Calculated properties

- FeP (space group I4/mmm): r²SCAN+SOC net magnetic moment 0.00 μB/atom
- Li2MgCuF6 (space group P4/mmm): r²SCAN+D4 net magnetic moment 0.10 μB/atom